Computed values

a-In-Ga-O (cation ratio In:Ga = 3:1), Ga atom (bonded to 5 O; 3.04 Å from the defect) at an O vacancy with one H 2.6 Å away (charge -1; as H on metal; the missing O was bonded to 3 In; the metals nearest to the vacant site are In at 1.6 Å, In at 2.2 Å, In at 2.5 Å, In at 2.8 Å and Ga at 3.0 Å) / LAK on r²SCAN geometries (remark: such values missed their lab check; a learned potential made the glass; it may ionize in a larger cell; metals trap two of the electrons, and in HSE06 such forms are almost never as stable as charge +1) / quadrupole coupling C_Q of ⁷¹Ga 22.8 MHz
wurtzite AlN (space group P63mc), B on Al's site next to Hf on Al's site, charge -1, atom: Hf with 4 N at 2.02 to 2.16 Å and 1 B at 2.35 Å, part of the defect / HSE06 ΔSCF on r²SCAN geometries (remark: such values missed their lab check, which had only other elements; the ground state's spin is unsure; the frozen core may make Hf's shifts 10 to 20% too large) / core-level Hf 4f binding-energy shift (relative to Hf on Al's site at charge +1) -1.89 eV
baddeleyite-type HfO2, Sr dopant on a Hf site next to interstitial Cu, charge +2, spin 1/2, about C1 symmetry, nucleus: Cu with 4 O at 1.81 to 1.83 Å and 2 Hf at 2.58 to 2.59 Å, part of the defect, 3.7 Å from the atom with the most spin / HSE06 (remark: transition-metal guests' couplings missed their lab check) / isotropic ⁶³Cu hyperfine coupling a -0.46 MHz / axial ⁶³Cu hyperfine coupling b (A∥ = a + 2b) -0.28 MHz
diamond cubic Si (space group Fd-3m, #227), substitutional Au dopant next to interstitial Na, charge +1, spin 1/2, about Cs symmetry, nucleus: Si with 4 Si at 2.35 to 2.44 Å and 1 Na at 2.79 Å, 4.55 Å from the atom with the most spin, mean of 2 alike / DD-PBE0 on HSE06 geometries (remark: the ground state is unsure; the isotropic part lacks core polarization) / isotropic ²⁹Si hyperfine coupling a -9.24 MHz / axial ²⁹Si hyperfine coupling b (A∥ = a + 2b) -2.67 MHz
amorphous indium gallium zinc oxide with an atomic ratio of In:Ga:Zn = 1:4:1, O atom (bonded to 3 In; 3.41 Å from the defect) at interstitial H (charge +1; as a hydroxyl; nearest metals Zn at 2.4 Å, Ga at 2.5 Å, Ga at 2.5 Å, In at 2.7 Å and In at 2.8 Å) / r2SCAN (remark: not checked against measurements; a learned potential made the glass; without the cell's charged background, about 0.2 eV higher per unit of positive charge; with the core hole its sign may differ) / initial-state O 1s binding-energy shift (relative to its element's mean in the defect-free film) -0.43 eV / initial-state O 1s binding-energy shift (relative to the same atom without the defect) 0.27 eV
zinc-blende InP (space group F-43m), Y migration by the vacancy mechanism, path: the lowest for long-range travel, on In's site, paired with a vacancy of In, charge -3 / r2SCAN / migration barrier 1.75 eV
hexagonal GeO2, B dopant on a Ge site, net magnetization 1 μB (q = 0), 0 μB (q = -1) / HISS (remark: this method missed its lab check) / transition level above valence band (0/-1) 2.81 eV / transition level below conduction band (0/-1) 4.10 eV
amorphous In-Ga-Zn oxide (In:Ga:Zn = 4:2:3), O atom (bonded to 1 Ga and 2 Zn; 3.63 Å from the defect) at an O vacancy with one H 2.8 Å away (charge -1; as H on metal; the missing O was bonded to 3 In; the metals nearest to the vacant site are In at 1.9 Å, In at 2.0 Å, In at 2.5 Å, In at 3.1 Å and In at 3.2 Å) / LAK on r²SCAN geometries (remark: such values missed their lab check; a learned potential made the glass; metals trap two of the electrons, and in HSE06 such forms are almost never as stable as charge +1) / quadrupole coupling C_Q of ¹⁷O 4.54 MHz
O vacancy in amorphous In-Ga-Sn-Zn oxide (In:Ga:Sn:Zn = 2:1:1:2), site average / HISS (remark: a learned potential made the glass; leaves out levels buried in the valence band, so may be too shallow; some of its traps are shallow in r2SCAN, and may ionise in a larger cell) / filled Kohn-Sham defect level relative to the conduction band minimum (charge 0) -1.67 eV
orthorhombic antipolar Hf0.25Zr0.75O2 (space group No. 61, Pbca) containing yttrium on 6.25% of its cation sites and charge-balancing oxygen vacancies on 1.56% of its O sites, relaxed lattice parameters and positions (zero stress), one Zr23Hf7Y2O63 SQS, no configurational averaging / HSE06 on r²SCAN+rVV10 geometries (remark: not checked against measurements) / highest filled level relative to the polar Pca21 phase's (aligned at the anions) -0.10 eV / lowest empty level relative to the polar Pca21 phase's (aligned at the anions) 0.02 eV
coherently strained Al0.25Ga0.75N on GaN(0001), Ga atom (bonded to 4 N at 1.91 to 1.96 Å; 3.7 Å from the defect's centre; 3.6 Å into the Al0.25Ga0.75N from the interface at the N face (000-1) of GaN) at interstitial H (charge -1; 0.3 Å into the Al0.25Ga0.75N from the interface at the N face (000-1) of GaN) in a stack / r²SCAN ΔSCF on HSE06 geometries (remark: atoms' shifts narrowly missed their lab check; one small model of the interface; the alloy is an ordered stand-in) / core-level Ga 2p binding-energy shift (relative to the same atom without the defect) -0.46 eV
the aqueous conversion of [La(C5H7O2)(OH)(H2O)5]⁺ (dodecahedral, singlet, ligand bound by 2 carbonyl O) to [La(C5H7O2)(OH)(H2O)4]⁺ (capped trigonal prismatic, singlet, ligand bound by 2 carbonyl O), balanced by liquid water; ligand, in any protonation state: acetylacetonate / ωB97M-V/SMD//B3LYP-D4 with 12 explicit outer waters and a learned potential's vibrations (remark: not checked against measurements; unsure by about 10 kJ/mol) / standard Gibbs energy change at 25 °C 4.0 kJ/mol
bare Cu(111) slab, surface Cu atom (bonded to 9 Cu, and to N of the adsorbate; 0.2 Å above the adsorbate-free surface's top heavy atom) beside intact adsorbed SiH2(NEt2)2, at a coverage of 0.67/nm² / r²SCAN ΔSCF on r²SCAN+rVV10 geometries (remark: its lab check passed, but had no case like this) / core-level Cu 2p3/2 binding energy (from the Fermi level, calibrated to one measured line) 932.56 eV / core-level Cu 2p3/2 binding-energy shift (relative to the substrate's own line) -0.24 eV / initial-state part of the Cu 2p3/2 shift (relative to the substrate's own line) -0.29 eV / final-state (screening) part of the Cu 2p3/2 shift (relative to the substrate's own line) 0.05 eV
As_Si–H complex near the interface of HfO2/SiO2 on Si0.75Ge0.25(001) strained to Si, 3.1 Å into Si0.75Ge0.25 from interface 1 (top (001) face of Si0.75Ge0.25, in contact with SiO2) / HSE06 (remark: one site in one model; the passivant doesn't stay bonded at the defect) / net spin moment (charge state +2) 0.00 μB
Ta (space group Im-3m), randomly placed Re atoms on Ta sites, 12.0 per 100 lattice sites / r²SCAN on PBEsol geometries / density of states at the Fermi level 0.97 states/(eV atom)
GaSb (F-43m) with Zn on 6.25% of the Ga sites (1.1×10²¹ cm⁻³), periodic array of neutral dopants, at the undoped r2SCAN+rVV10 lattice, no spin-orbit coupling / r2SCAN (remark: not checked against measurements) / number of free holes per dopant 1
anatase polymorph of TiO2 with 2 Y and 1 Mo incorporated substitutionally at Ti sites for every 16 formula units, lowest-energy config. found, stress σ = 0, s.g. P1, ideal anatase axes a ≤ b / LDA (remark: not checked against measurements; the cell is polar, so this may be a frozen ferroelectric's response; includes local shifts around the defects) / ionic polarization from formal charges 6.2 μC/cm²
Sn at the Σ11 (113)[1-10] symmetric tilt grain boundary in fcc Rh, substituting for Rh, 2.78 solute atoms per nm² / r2SCAN / shortest Sn-Rh distance 2.71 Å / Bader charge of the Sn solute 0.85 e / expansion normal to the boundary, relative to the clean one 0.10 Å
conversion of [Mg(C4H4O6)(H2O)5] to [Mg(C4H3O6)(H2O)4]⁻ in water by H⁺ dissociation coupled with H2O elimination, ligand, in any protonation state: L-tartrate / ωB97M-V/SMD//B3LYP-D4 with no outer waters and a literature proton hydration energy (remark: this method missed its lab check; the method's mean absolute error on like measurements is 4.1 log units) / pKa at 25 °C 14.3 / standard Gibbs energy of reaction at 25 °C 81.7 kJ/mol
c-BN, Cu dopant on a B site, charge -1, spin 1/2, about Cs symmetry, nucleus: N with 3 B at 1.49 to 1.51 Å and 1 Cu at 1.82 Å, 1.82 Å from the atom with the most spin / HSE06 / isotropic ¹⁴N hyperfine coupling a 4.61 MHz / axial ¹⁴N hyperfine coupling b (A∥ = a + 2b) 3.97 MHz / quadrupole coupling eQVzz/h of ¹⁴N -1.97 MHz / field-gradient asymmetry η 0.05 / net spin on the atom (in its Voronoi cell) 0.058 electrons / net s spin on the atom (in its PAW sphere) 0.002 electrons
reaction Ir(C2H4)2(acac)* → Ir(C2H4)2* + acac* on Ir(111) precovered with 5.6 CO per nm², 1.61 nm² cell, acac: acetylacetonate / harmonic transition-state theory on rev-vdW-DF2 (remark: this method missed its lab check on clean surfaces' barriers; DFT didn't follow the whole path; may be too fast, as any rise to the separated fragments isn't counted) / log10 of the forward rate constant in s⁻¹ (200 °C) 6.0 / log10 of the forward rate constant in s⁻¹ (300 °C) 7.2 / log10 of the forward rate constant in s⁻¹ (400 °C) 8.1 / log10 of the reaction probability per collision from the gas (300 °C, if the layer doesn't block it) -0.1
amorphous indium gallium zinc oxide with an atomic ratio of In:Ga:Zn = 4:1:1, In atom (neighbours O at 2.10, 2.11, 2.15 and 2.19 Å; nearest metal In at 3.26 Å; 2.07 Å from the defect) with the most spin in its sphere at an O vacancy with one H 2.9 Å away (charge 0; as H on metal; the missing O was bonded to 3 In and 1 Zn; the metals nearest to the vacant site are In at 2.1 Å, In at 2.2 Å, Zn at 2.3 Å, In at 2.3 Å and In at 3.6 Å) / LAK on r²SCAN geometries (remark: not checked against measurements; a learned potential made the glass; it may ionize in a larger cell; the isotropic part lacks core polarization; this form is never the stable one in HSE06) / isotropic ¹¹⁵In hyperfine coupling 2959 MHz / principal ¹¹⁵In hyperfine value (smallest in size) 2902 MHz / principal ¹¹⁵In hyperfine value (middle in size) 2906 MHz / principal ¹¹⁵In hyperfine value (largest in size) 3071 MHz
reaction AlH3(N(CH3)3)* → AlH2(N(CH3)3)* + H* on Al/Ni-terminated NiAl(110) precovered with 2.4 dmap per nm², 1.64 nm² cell, dmap: 1-dimethylamino-2-propoxide / RPBE//rev-vdW-DF2 (remark: the layer has a lower arrangement that the search missed; any barrier to entering the layer is left out) / energy of the transition state relative to the gas-phase reactant -0.91 eV
heavily selenium-doped GaAlAs2 (P-4m2) with 6.25% arsenic-site substitution (1.4×10²¹ cm⁻³), ordered alloy, periodically repeated neutral dopants, lattice constants fixed at the undoped r2SCAN values, no SOC / TASK on r²SCAN geometries (remark: the same calculation in HSE06 missed its lab check; the sampled k-points may miss some valleys) / Fermi level above the valence band edge 2.559 eV / optical effective mass of the electrons 0.389 m_e / unscreened plasma energy 2.20 eV